{"formula": "Mn2CoMg", "sg": "F-43m", "xc": "MVS", "remark": "not the ground state", "computed band gap [eV]": 0.00}